Simulation summary

formula & space group & case & functional & result \\
\hline
monoclinic ZrO2 & P21/c & Mg on Zr's site next to Ta on Zr's site, charge -2, spin 1/2, about C1 symmetry & PBEsol on HSE06 geometries & summed spin population Σρ(Mg) 0.00 electrons; summed spin population Σρ(O) 0.28 electrons; summed spin population Σρ(Ta) 0.46 electrons; summed spin population Σρ(Zr) 0.26 electrons \\
MgO & Fm-3m & Ti on Mg's site next to a vacancy of O, charge +1, spin 1/2, about C2v symmetry & r2SCAN on HSE06 geometries & summed spin population Σρ(Mg) 0.01 electrons; summed spin population Σρ(O) 0.09 electrons; summed spin population Σρ(Ti) 0.91 electrons \\